Relaxed structures from a DFT study of interstitial O near the interface of amorphous HfO2 on amorphous InGaZn4O7

They can include metastable forms and reference structures, such as a clean host or a free molecule. Learned potentials proposed many of the starting structures, and made any amorphous part.

A periodic cell (Ga11Hf40In11O158Zn44), relaxed in r2SCAN:
264
Lattice="11 0 0 0 11 0 0 0 26.5684" pbc="T T T"
O 4.433 8.618 0.224
O 7.056 8.76 0.543
O 2.977 6.524 0.599
O 10.992 7.203 0.572
In 1.524 2.532 0.819
O 9.724 9.534 0.987
Zn 7.552 6.742 1.072
Zn 0.184 10.8 1.064
Zn 5.975 1.69 1.276
O 1.373 4.499 1.427
O 6.169 5.425 1.383
Zn 2.821 8.352 1.408
O 5.285 10.792 1.54
O 1.861 9.961 1.584
In 7.947 10.474 1.603
Zn 4.428 6.054 1.904
Zn 3.39 0.051 2.046
O 10.928 1.589 2.035
Zn 10.229 7.952 2.222
O 2.706 1.836 2.416
O 7.869 1.313 2.533
O 5.535 2.982 2.613
O 8.935 4.057 2.697
Zn 6.951 4.225 2.732
O 8.492 7.179 2.724
Ga 9.365 2.301 2.833
Zn 5.317 9.199 2.842
O 4.176 7.738 2.905
Zn 1.532 5.138 3.192
O 7.039 9.827 3.526
O 3.53 5.346 3.578
Zn 1.077 1.8 3.691
In 3.817 3.18 3.687
O 0.182 6.47 3.669
O 10.295 9.133 3.958
O 4.112 10.542 3.98
In 9.083 5.675 4.11
Zn 5.926 0.365 4.316
O 1.785 3.488 4.409
Zn 8.268 8.714 4.527
O 10.066 1.845 4.564
O 7.126 4.848 4.626
Ga 3.626 6.952 4.645
O 2.24 8.337 4.622
Zn 10.223 10.914 4.74
Ga 0.462 7.915 4.787
O 1.372 0.283 5.079
O 5.053 2.062 5.066
Ga 2.829 10.014 5.146
Zn 6.41 3.345 5.511
O 8.319 7.168 5.657
O 5.101 7.373 5.681
Zn 1.1 4.661 5.873
O 10.096 4.942 5.856
Zn 9.624 3.051 6.124
Zn 6.562 6.127 6.083
O 8.929 10.337 6.086
O 2.458 6.069 6.213
O 6.088 10.84 6.311
Ga 1.237 1.352 6.62
O 0.143 7.894 6.593
O 7.829 2.4 6.734
Zn 5.422 8.981 6.714
Zn 4.728 1.247 6.777
Ga 7.749 0.481 6.933
O 0.538 3.005 6.923
O 5.393 4.502 6.889
O 3.385 9.518 6.876
In 9.502 6.554 7.325
O 2.895 1.136 7.404
Zn 10.272 9.548 7.379
Zn 3.747 5.28 7.491
Zn 2.028 7.658 7.546
O 0.095 0.335 7.666
O 7.667 5.518 7.97
O 6.38 8.345 8.33
In 6.618 3.647 8.428
O 5.273 2.003 8.499
Ga 2.709 10.468 8.457
O 7.73 0.26 8.744
Zn 0.685 3.886 8.718
O 10.724 5.563 8.728
O 9.438 8.388 8.748
O 3.506 6.907 8.821
O 1.462 9.126 8.784
O 2.648 4.156 8.88
Zn 3.351 2.359 9.196
Ga 0.256 0.934 9.418
Zn 4.667 8.361 9.434
In 6.766 6.465 9.595
O 4.221 10.253 9.597
Zn 5.772 0.549 9.65
O 2.058 0.781 9.817
O 10.699 2.607 9.802
In 7.743 9.345 9.796
O 5.372 4.903 10.023
In 10.985 8.962 10.316
Zn 8.301 1.348 10.431
O 7.388 3.114 10.406
In 3.313 5.524 10.449
O 10.124 10.897 10.38
Ga 10.313 5.924 10.459
O 6.08 8.006 10.842
O 8.46 6.13 10.865
O 4.093 2.102 11.03
O 0.583 7.115 11.037
O 6.937 10.984 11.103
Zn 5.588 3.361 11.366
O 8.976 8.876 11.497
In 3.332 10.989 11.526
Zn 8.435 4.277 11.624
O 10.435 4.556 11.714
Zn 10.776 2.628 11.766
O 1.585 9.793 11.9
O 2.303 4.598 12.066
O 3.728 6.917 12.063
Zn 2.076 7.957 12.174
O 9.093 1.601 12.304
Zn 9.434 10.631 12.264
Zn 2.744 2.665 12.389
Zn 8.317 7.399 12.536
Ga 5.183 7.965 12.566
O 4.731 9.756 12.573
O 1.019 1.812 12.96
Zn 6.396 10.791 12.959
Zn 0.563 5.446 13.078
O 5.134 4.021 13.161
O 3.707 0.946 13.448
O 6.567 7.049 13.402
O 8.164 4.107 13.536
Zn 3.468 5.105 13.626
Zn 1.044 10.866 13.695
O 6.535 1.628 13.788
O 1.393 7.113 13.765
Ga 8.269 2.277 13.873
Zn 6.471 5.112 13.945
O 9.558 6.663 13.859
O 10.21 9.967 13.903
O 7.176 9.608 14.308
O 2.93 3.203 14.387
Zn 10.747 8.113 14.352
O 10.912 4.254 14.617
Zn 4.074 10.267 14.592
Hf 4.792 2.247 14.681
O 4.53 8.214 14.703
O 2.18 9.717 14.856
Hf 1.117 2.68 14.988
O 9.318 1.531 15.192
Hf 9.251 5.252 15.308
O 3.09 5.754 15.434
Hf 2.587 7.718 15.409
Hf 8.764 10.308 15.423
Hf 6.511 7.864 15.543
O 0.983 0.842 15.604
O 7.231 5.901 15.59
O 4.754 0.69 16.01
O 5.054 3.767 16.041
O 8.471 8.342 16.137
O 8.153 3.752 16.192
O 0.652 7.918 16.156
O 7.544 0.451 16.583
O 10.272 9.974 16.687
O 1.797 3.309 16.811
Hf 1.323 10.26 16.882
O 5.355 6.591 17.012
O 5.875 9.111 17.043
Hf 3.337 4.649 17.134
O 9.768 6.008 17.068
O 2.926 8.79 17.15
Hf 8.716 2.091 17.217
Hf 6.568 4.73 17.352
Hf 10.139 7.98 17.516
Hf 5.818 0.079 17.673
O 1.898 0.698 18.113
O 10.201 3.51 18.072
Hf 4.45 7.934 18.205
O 10.105 1.024 18.32
O 7.219 2.868 18.321
O 2.934 6.256 18.324
Hf 0.86 2.311 18.535
O 4.852 4.305 18.493
O 7.65 5.81 18.696
O 0.47 9.269 18.663
O 8.782 8.682 18.954
O 4.649 9.923 18.965
O 7.408 0.279 19.061
O 5.062 1.537 19.215
O 2.253 3.841 19.211
Hf 9.518 5.127 19.175
O 0.132 6.674 19.196
Hf 9.272 10.643 19.609
O 5.601 7.442 19.858
Hf 4.145 3.297 20.095
Hf 1.75 5.701 20.084
Hf 7.145 2.032 20.309
Hf 7.624 7.749 20.328
O 8.569 3.664 20.417
O 0.535 2.049 20.534
Hf 1.083 8.902 20.48
Hf 4.306 0.043 20.55
O 2.667 7.582 20.617
O 2.349 10.424 20.658
O 10.844 4.682 20.804
O 8.905 1.172 20.873
O 8.904 6.425 20.922
O 5.858 3.469 21.123
O 10.781 10.4 21.068
O 3.278 1.76 21.151
O 3.477 4.986 21.225
O 8.27 9.556 21.318
O 6.097 0.571 21.469
Hf 9.925 2.796 21.617
Hf 4.649 7.4 21.709
O 4.681 9.471 21.825
Hf 1.527 0.86 21.898
O 10.891 7.961 22.041
O 6.676 7.986 22.213
O 1.319 5.912 22.342
Hf 10.108 5.926 22.487
O 7.796 2.539 22.733
Hf 6.502 10.074 22.716
O 5.602 5.916 22.755
O 1.598 3.134 22.925
Hf 9.872 9.862 22.899
O 10.776 1.167 23.037
Hf 6.489 4.109 22.997
O 1.39 9.732 22.997
Hf 2.82 4.603 23.145
O 10.168 3.985 23.299
O 3.441 7.372 23.305
O 8.121 5.524 23.353
Hf 1.442 7.688 23.492
O 4.548 3.469 23.624
O 8.229 10.85 23.626
O 2.547 0.852 23.705
O 8.836 8.182 23.775
Hf 7.069 7.117 24.173
O 5.696 0.528 24.263
O 5.575 8.75 24.416
O 10.926 6.725 24.524
Hf 0.33 2.579 24.566
Hf 7.745 1.557 24.659
Hf 4.016 1.877 24.841
O 2.463 5.726 24.822
O 10.722 9.646 24.83
O 7.12 3.598 24.997
Hf 1.794 10.454 24.969
Zn 8.991 4.535 25.134
O 9.468 2.094 25.269
O 2.165 8.48 25.276
O 5.618 6.149 25.376
Hf 3.966 7.289 25.376
O 2.306 2.929 25.475
Hf 9.733 8.122 25.727
O 10.907 4.194 25.806
O 7.711 8.871 25.784
O 3.632 0.043 25.865
O 8.412 6.407 25.883
O 0.811 0.901 26.046
Hf 5.517 10.154 26.008
Zn 5.822 4.38 26.283
O 4.974 2.625 26.411
Hf 1.106 5.72 26.386
O 7.139 0.542 26.451

A periodic cell (Ga11Hf40In11O158Zn44), relaxed in r2SCAN:
264
Lattice="11 0 0 0 11 0 0 0 26.5684" pbc="T T T"
O 4.388 8.632 0.141
O 10.941 7.137 0.554
O 2.92 6.495 0.657
In 1.475 2.521 0.831
O 6.91 4.926 0.946
O 6.765 9.072 0.917
O 9.692 9.533 0.884
Zn 0.146 10.797 1.044
Zn 7.491 7.288 1.148
Zn 2.86 8.388 1.445
O 5.146 0.033 1.518
Zn 5.762 1.877 1.454
O 1.307 4.486 1.468
O 1.849 9.974 1.489
O 6.107 6.015 1.598
In 7.973 10.616 1.581
O 10.86 1.564 2.032
Zn 4.256 5.958 2.015
Zn 3.308 0.067 2.167
Zn 10.228 7.991 2.196
O 7.757 1.547 2.336
O 2.619 1.876 2.481
O 5.27 3.417 2.513
Zn 5.532 9.15 2.496
Ga 9.333 2.348 2.824
O 9.027 4.116 2.818
Zn 7.016 4.171 2.763
O 8.494 7.338 2.828
O 4.214 7.825 2.877
Zn 1.396 5.152 3.237
O 7.054 9.989 3.566
Zn 0.993 1.823 3.717
O 3.364 5.452 3.686
O 0.118 6.534 3.676
In 3.697 3.241 3.782
O 10.302 9.201 3.933
O 3.995 10.597 4.012
In 9.04 5.756 4.149
Zn 5.796 0.251 4.373
O 1.683 3.519 4.469
Zn 8.225 8.727 4.457
O 9.976 1.854 4.557
O 7.092 4.882 4.629
Ga 3.629 7.1 4.598
O 2.199 8.378 4.623
Ga 0.416 7.967 4.801
Zn 10.168 10.936 4.761
O 5.041 2.087 5.01
O 1.294 0.318 5.109
Ga 2.756 10.059 5.191
Zn 6.371 3.381 5.514
O 8.254 7.226 5.687
O 5.043 7.404 5.726
Zn 1.03 4.709 5.949
O 10.037 4.988 5.893
Zn 9.562 3.092 6.106
Zn 6.518 6.162 6.089
O 8.887 10.39 6.116
O 2.337 6.101 6.338
O 6.016 10.871 6.373
Ga 1.185 1.383 6.649
O 0.073 7.951 6.598
O 7.772 2.438 6.74
Zn 4.677 1.317 6.755
Zn 5.371 9.01 6.758
Ga 7.693 0.521 6.939
O 5.344 4.524 6.885
O 3.335 9.549 6.899
O 0.449 3.016 6.95
In 9.452 6.593 7.343
O 2.858 1.176 7.407
Zn 10.193 9.582 7.387
Zn 3.704 5.316 7.491
Zn 1.954 7.641 7.6
O 0.106 0.316 7.706
O 7.621 5.545 7.983
In 6.583 3.675 8.429
O 6.349 8.368 8.359
O 5.242 2.034 8.491
Ga 2.672 10.482 8.467
Zn 0.644 3.91 8.737
O 10.692 5.597 8.742
O 7.709 0.289 8.751
O 9.402 8.406 8.768
O 1.468 9.106 8.838
O 2.607 4.163 8.899
O 3.501 6.918 8.867
Zn 3.324 2.375 9.2
Ga 0.238 0.946 9.442
Zn 4.635 8.382 9.463
Zn 5.75 0.569 9.626
In 6.731 6.483 9.616
O 4.202 10.276 9.6
O 2.041 0.791 9.831
O 10.669 2.615 9.818
In 7.711 9.364 9.808
O 5.352 4.906 10.033
In 10.957 8.963 10.323
Zn 8.278 1.372 10.422
O 7.373 3.134 10.408
O 10.107 10.896 10.386
In 3.298 5.521 10.457
Ga 10.281 5.94 10.474
O 8.429 6.14 10.884
O 6.05 8.016 10.87
O 4.082 2.11 11.03
O 6.907 0.005 11.095
O 0.545 7.127 11.078
Zn 5.58 3.364 11.364
In 3.327 -0.001 11.525
O 8.94 8.884 11.507
Zn 8.415 4.286 11.635
O 10.415 4.568 11.723
Zn 10.766 2.644 11.776
O 1.585 9.802 11.917
O 2.283 4.603 12.074
O 3.714 6.896 12.105
Zn 2.072 7.965 12.174
Zn 9.413 10.645 12.248
O 9.081 1.614 12.291
Zn 2.743 2.678 12.387
Zn 8.298 7.404 12.553
Ga 5.164 7.959 12.59
O 4.707 9.752 12.586
Zn 6.377 10.788 12.941
O 1.017 1.83 12.963
Zn 0.566 5.457 13.067
O 5.138 4.02 13.159
O 3.701 0.954 13.448
O 6.549 7.025 13.417
O 8.175 4.112 13.556
Zn 3.481 5.133 13.608
Zn 1.048 10.874 13.685
O 6.534 1.625 13.774
O 1.391 7.124 13.773
Ga 8.265 2.281 13.861
O 9.552 6.668 13.874
O 10.214 9.978 13.871
Zn 6.475 5.088 13.977
Zn 10.747 8.128 14.321
O 7.163 9.585 14.268
O 2.947 3.219 14.385
O 10.931 4.272 14.625
Zn 4.077 10.272 14.594
Hf 4.798 2.244 14.669
O 4.52 8.208 14.707
O 2.186 9.731 14.874
Hf 1.135 2.698 14.978
O 9.316 1.525 15.168
Hf 9.278 5.259 15.331
O 3.105 5.762 15.431
Hf 2.581 7.72 15.414
Hf 8.74 10.325 15.358
Hf 6.507 7.839 15.524
O 0.979 0.861 15.595
O 7.262 5.89 15.609
O 4.758 0.687 16.002
O 5.1 3.77 16.026
O 0.646 7.947 16.147
O 8.467 8.341 16.097
O 8.196 3.753 16.215
O 7.527 0.463 16.521
O 10.24 9.997 16.614
O 1.838 3.314 16.802
Hf 1.305 10.275 16.857
O 5.371 6.56 17.006
O 5.871 9.096 16.999
Hf 3.387 4.639 17.114
O 9.819 6.021 17.111
Hf 8.73 2.061 17.206
O 2.9 8.768 17.184
Hf 6.6 4.701 17.368
Hf 10.093 8.026 17.449
Hf 5.839 0.064 17.651
O 10.249 3.51 18.043
O 1.947 0.688 18.076
Hf 4.466 7.911 18.187
O 10.157 1.023 18.27
O 7.231 2.838 18.309
O 2.973 6.222 18.321
Hf 0.903 2.296 18.499
O 4.882 4.254 18.491
O 0.321 9.382 18.633
O 7.683 5.794 18.727
O 8.743 8.636 18.9
O 7.491 0.26 18.984
O 4.727 9.864 18.957
O 5.072 1.471 19.189
O 2.308 3.788 19.219
Hf 9.565 5.098 19.173
O 0.286 6.832 19.316
Hf 9.363 10.582 19.535
O 5.63 7.403 19.83
Hf 4.175 3.207 20.073
Hf 1.835 5.651 20.093
Hf 7.21 1.956 20.295
O 8.647 3.621 20.339
Hf 7.655 7.675 20.294
Hf 1.06 8.742 20.359
O 0.62 1.983 20.498
Hf 4.339 10.949 20.543
O 2.744 7.55 20.63
O 2.382 10.287 20.551
O 10.939 4.662 20.73
O 8.993 1.096 20.803
O 8.96 6.377 20.945
O 10.871 10.317 21.035
O 5.895 3.39 21.071
O 3.321 1.647 21.179
O 3.578 4.99 21.19
O 8.345 9.488 21.26
O 6.152 0.495 21.408
Hf 9.993 2.728 21.554
Hf 4.683 7.347 21.666
Hf 1.558 0.696 21.815
O 4.69 9.419 21.879
O 10.959 7.957 22.048
O 6.697 7.97 22.166
O 1.402 5.916 22.317
Hf 10.21 5.889 22.476
O 7.885 2.507 22.582
O 5.752 5.862 22.648
Hf 6.561 10.021 22.708
Hf 9.874 9.83 22.819
O 10.825 1.148 22.924
O 1.743 3.245 22.944
Hf 6.558 4.04 22.91
O 1.613 9.701 23.004
Hf 2.959 4.67 23.146
O 10.303 3.929 23.191
O 3.578 7.271 23.372
O 8.279 5.464 23.475
Hf 1.549 7.691 23.452
O 8.272 10.845 23.528
O 4.632 3.463 23.595
O 8.857 8.217 23.743
O 2.327 0.973 23.765
Hf 7.101 7.067 24.101
O 5.717 0.563 24.193
Hf 0.533 2.465 24.467
O 10.965 6.716 24.485
O 6.042 8.874 24.514
Hf 7.767 1.472 24.611
O 10.746 9.7 24.733
Hf 4.026 1.845 24.78
O 7.155 3.485 24.852
Zn 9.126 4.117 24.892
O 2.46 5.671 24.867
Hf 1.813 10.417 24.998
O 9.539 2.09 25.088
O 5.579 6.084 25.274
O 2.129 8.401 25.283
Hf 3.914 7.166 25.489
O 2.386 2.9 25.552
Hf 9.856 8.116 25.634
O 3.646 0.006 25.728
O 10.977 4.101 25.739
O 8.16 7.105 25.913
O 0.811 0.886 26.05
Zn 5.82 4.28 26.051
Hf 5.553 10.203 26.059
O 7.283 0.421 26.289
O 5.035 2.538 26.336
Hf 1.07 5.654 26.393

A periodic cell (Ga11Hf40In11O158Zn44, charge +1, net moment 1 μB), relaxed in r2SCAN:
264
Lattice="11 0 0 0 11 0 0 0 26.5684" pbc="T T T"
O 4.424 8.673 0.116
O 7.127 8.984 0.383
O 2.987 6.493 0.639
O 10.971 7.159 0.568
In 1.514 2.496 0.846
O 9.685 9.533 0.932
Zn 7.666 6.437 1.098
Zn 0.175 10.775 1.072
O 6.487 8.13 1.214
Zn 5.931 1.728 1.286
O 6.152 5.262 1.362
Zn 2.877 8.357 1.444
O 1.318 4.466 1.453
O 1.888 9.964 1.503
O 5.301 10.828 1.49
In 7.974 10.589 1.603
O 10.918 1.56 2.05
Zn 4.477 6.013 1.951
Zn 3.409 0.046 2.064
Zn 10.208 7.954 2.214
O 7.859 1.453 2.411
O 2.694 1.819 2.448
O 5.498 2.93 2.693
O 8.941 4.099 2.694
O 8.521 7.106 2.672
Ga 9.386 2.348 2.824
Zn 6.947 4.133 2.779
Zn 5.418 9.169 2.812
O 4.188 7.736 2.891
Zn 1.52 5.151 3.2
O 7.096 9.934 3.538
O 3.52 5.347 3.592
Zn 1.065 1.806 3.708
In 3.78 3.177 3.74
O 0.18 6.487 3.669
O 10.289 9.156 3.938
O 4.117 10.52 3.954
In 9.071 5.699 4.134
Zn 5.878 0.379 4.342
O 1.756 3.501 4.422
O 10.04 1.859 4.559
O 7.121 4.841 4.641
Ga 3.616 6.968 4.642
O 2.236 8.355 4.604
Zn 8.27 8.852 4.668
Zn 10.247 10.933 4.748
Ga 0.456 7.937 4.776
O 1.372 0.295 5.088
O 5.014 2.06 5.119
Ga 2.835 10.024 5.142
Zn 6.382 3.348 5.534
O 8.304 7.205 5.649
O 5.097 7.387 5.667
Zn 1.082 4.688 5.885
O 10.08 4.963 5.869
Zn 9.61 3.068 6.132
Zn 6.551 6.136 6.087
O 8.935 10.343 6.088
O 2.448 6.087 6.214
O 6.091 10.835 6.322
Ga 1.235 1.374 6.63
O 0.134 7.909 6.58
O 7.82 2.407 6.735
Zn 5.41 8.979 6.726
Zn 4.726 1.229 6.82
Ga 7.748 0.494 6.938
O 0.524 3.024 6.922
O 5.38 4.519 6.896
O 3.386 9.54 6.872
In 9.488 6.579 7.33
O 2.884 1.149 7.422
Zn 10.309 9.561 7.404
Zn 3.732 5.291 7.495
Zn 2.009 7.659 7.551
O 0.074 0.366 7.661
O 7.655 5.536 7.965
O 6.375 8.35 8.334
In 6.607 3.664 8.435
O 5.271 2.014 8.519
Ga 2.699 10.477 8.461
O 7.732 0.27 8.746
Zn 0.671 3.9 8.72
O 10.718 5.582 8.727
O 9.436 8.396 8.743
O 3.489 6.925 8.826
O 1.431 9.147 8.761
O 2.636 4.166 8.88
Zn 3.34 2.371 9.205
Ga 0.246 0.947 9.42
Zn 4.662 8.37 9.437
In 6.763 6.473 9.602
O 4.211 10.26 9.598
Zn 5.764 0.558 9.666
O 2.046 0.786 9.826
O 10.688 2.618 9.804
In 7.744 9.353 9.79
O 5.36 4.914 10.02
In 10.983 8.966 10.328
Zn 8.295 1.369 10.419
O 7.386 3.135 10.411
In 3.3 5.533 10.446
O 10.117 10.897 10.369
Ga 10.309 5.933 10.461
O 6.072 8.012 10.845
O 8.455 6.139 10.871
O 4.09 2.107 11.033
O 0.589 7.119 11.037
O 6.94 10.989 11.101
Zn 5.585 3.373 11.362
O 8.97 8.874 11.494
In 3.322 10.997 11.527
Zn 8.434 4.29 11.638
O 10.433 4.569 11.721
Zn 10.78 2.643 11.765
O 1.58 9.796 11.901
O 2.296 4.605 12.067
O 3.724 6.908 12.08
Zn 2.079 7.963 12.177
Zn 9.415 10.644 12.239
O 9.094 1.617 12.288
Zn 2.75 2.679 12.39
Zn 8.309 7.402 12.544
Ga 5.179 7.966 12.562
O 4.715 9.754 12.571
Zn 6.379 10.793 12.944
O 1.023 1.83 12.964
Zn 0.569 5.456 13.077
O 5.143 4.025 13.157
O 3.707 0.951 13.45
O 6.553 7.041 13.409
O 8.179 4.119 13.557
Zn 3.488 5.132 13.602
Zn 1.035 10.881 13.689
O 6.538 1.627 13.773
O 1.382 7.131 13.769
Ga 8.27 2.286 13.855
O 9.548 6.676 13.878
O 10.203 9.987 13.875
Zn 6.479 5.102 13.967
Zn 10.74 8.137 14.331
O 7.159 9.597 14.283
O 2.949 3.219 14.392
O 10.926 4.28 14.634
Zn 4.07 10.273 14.594
Hf 4.802 2.245 14.67
O 4.513 8.225 14.715
O 2.171 9.735 14.867
Hf 1.132 2.703 14.98
O 9.305 1.537 15.179
Hf 9.271 5.27 15.336
O 3.102 5.77 15.415
Hf 2.571 7.729 15.411
Hf 8.737 10.334 15.374
Hf 6.499 7.857 15.525
O 0.975 0.87 15.605
O 7.25 5.907 15.605
O 4.754 0.697 16.011
O 5.097 3.779 16.025
O 8.459 8.356 16.118
O 8.182 3.773 16.224
O 0.636 7.943 16.156
O 7.524 0.466 16.547
O 10.246 10.005 16.624
O 1.823 3.321 16.809
Hf 1.303 10.286 16.866
O 5.353 6.572 17.007
O 5.862 9.105 17.018
Hf 3.373 4.644 17.093
O 9.797 6.032 17.125
Hf 8.716 2.078 17.211
O 2.889 8.788 17.177
Hf 6.577 4.721 17.36
Hf 10.091 8.039 17.468
Hf 5.825 0.072 17.662
O 1.926 0.701 18.096
O 10.23 3.517 18.057
Hf 4.446 7.931 18.184
O 10.126 1.034 18.299
O 7.219 2.86 18.317
O 2.94 6.229 18.297
Hf 0.885 2.309 18.514
O 4.858 4.269 18.487
O 7.654 5.828 18.736
O 0.327 9.392 18.654
O 8.736 8.673 18.923
O 7.458 0.275 19.015
O 4.697 9.887 18.969
O 5.066 1.496 19.214
O 2.279 3.8 19.229
Hf 9.538 5.11 19.169
O 0.248 6.841 19.317
Hf 9.331 10.613 19.568
O 5.592 7.402 19.826
Hf 4.148 3.233 20.073
Hf 1.82 5.687 20.056
Hf 7.168 1.982 20.296
Hf 7.624 7.664 20.26
O 8.61 3.637 20.372
Hf 1.028 8.778 20.393
O 0.582 2 20.521
O 2.719 7.577 20.596
O 2.36 10.309 20.602
Hf 4.324 10.974 20.562
O 10.907 4.669 20.738
O 8.941 1.123 20.849
O 8.958 6.4 20.903
O 5.864 3.423 21.093
O 10.83 10.348 21.063
O 3.293 1.677 21.177
O 3.542 5.018 21.186
O 8.316 9.509 21.313
O 6.135 0.512 21.436
Hf 9.964 2.744 21.567
Hf 4.646 7.372 21.665
Hf 1.537 0.732 21.839
O 4.702 9.427 21.872
O 6.692 7.931 22.138
O 10.875 7.983 22.09
O 1.359 5.96 22.307
Hf 10.189 5.886 22.426
O 7.825 2.534 22.667
O 5.66 5.89 22.716
Hf 6.611 9.989 22.659
Hf 6.504 4.076 22.936
Hf 9.873 9.875 22.881
O 10.796 1.152 22.978
O 1.691 3.256 22.96
O 1.499 9.732 23.019
Hf 2.901 4.702 23.127
O 10.247 3.947 23.212
O 8.213 5.494 23.354
O 3.51 7.315 23.35
Hf 1.475 7.713 23.491
O 4.576 3.506 23.614
O 8.243 10.888 23.582
O 2.367 0.964 23.761
O 8.727 8.305 23.885
Hf 7.058 7.043 24.099
O 5.654 0.637 24.244
Hf 0.452 2.53 24.501
O 10.915 6.75 24.502
O 5.974 8.898 24.457
Hf 7.736 1.554 24.609
Hf 3.978 1.922 24.796
O 2.421 5.72 24.846
O 10.728 9.652 24.798
O 7.111 3.597 24.939
Zn 9.064 4.268 24.928
Hf 1.772 10.453 25.001
O 9.483 2.155 25.141
O 5.582 6.146 25.326
O 2.152 8.46 25.287
Hf 3.898 7.206 25.453
O 2.317 2.954 25.55
O 10.916 4.177 25.738
Hf 9.777 8.078 25.688
O 3.593 0.085 25.815
O 8.284 6.67 25.865
Hf 5.485 10.294 25.94
O 0.769 0.904 26.055
Zn 5.802 4.351 26.217
O 7.194 0.528 26.359
O 4.968 2.598 26.389
Hf 1.08 5.659 26.408
